{"compound": "4H-carborundum", "system": "Mn_Si, 4H polytype, charge 0, spin 3/2, on the hexagonal site of Si, about C3v symmetry, nucleus: Si with 4 C at 1.88 to 1.89 Å, 3.09 Å from the atom with the most spin, mean of 6 alike", "method": "r2SCAN on HSE06 geometries", "remark": "may be spin-contaminated; the isotropic part lacks core polarization", "isotropic part of the ²⁹Si hyperfine tensor [MHz]": -10.8, "axial component b of the ²⁹Si hyperfine tensor (A∥ = a + 2b) [MHz]": -0.76}
{"compound": "α-quartz silicon(IV) oxide", "system": "Mg_Si–B_Si complex, charge -2, spin 1/2, about C1 symmetry, nucleus: Si with 4 O at 1.59 to 1.64 Å, 3.73 Å from the atom with the most spin", "method": "HSE", "remark": "the isotropic part lacks core polarization", "isotropic part of the ²⁹Si hyperfine tensor [MHz]": 0.45, "axial component b of the ²⁹Si hyperfine tensor (A∥ = a + 2b) [MHz]": -0.29}
{"compound": "diamond cubic Si", "space_group": "Fd-3m", "system": "Te on Si's site, charge +1, spin 1/2, about Td symmetry, nucleus: Si with 4 Si at 2.35 to 2.36 Å, 3.64 Å from the atom with the most spin, mean of 12 alike", "method": "DD-PBE0 on HSE06 geometries", "remark": "probably depends on the cell's size; sensitive to the k-mesh; the isotropic part lacks core polarization", "isotropic part of the ²⁹Si hyperfine tensor [MHz]": -5.56, "axial component b of the ²⁹Si hyperfine tensor (A∥ = a + 2b) [MHz]": -0.27}
{"compound": "beta-trisilicon tetranitride", "system": "Mn_Si, charge -2, spin 5/2, about Cs symmetry, nucleus: Si with 4 N at 1.64 to 1.75 Å, 3.1 Å from the atom with the most spin", "method": "HSE", "remark": "the isotropic part lacks core polarization", "isotropic part of the ²⁹Si hyperfine tensor [MHz]": -2.58, "axial component b of the ²⁹Si hyperfine tensor (A∥ = a + 2b) [MHz]": -0.45}
{"compound": "zinc-blende Si₀.₅Ge₀.₅", "space_group": "F4̄3m, No. 216", "system": "Cᵢ, an ordered alloy, charge +1, spin 1/2, about C2v symmetry, nucleus: Si with 4 Ge at 2.39 to 2.40 Å, 9.17 Å from the atom with the most spin, mean of 4 alike", "method": "HSE", "remark": "sensitive to the k-mesh; the isotropic part lacks core polarization", "isotropic part of the ²⁹Si hyperfine tensor [MHz]": -4.35, "axial component b of the ²⁹Si hyperfine tensor (A∥ = a + 2b) [MHz]": -0.35}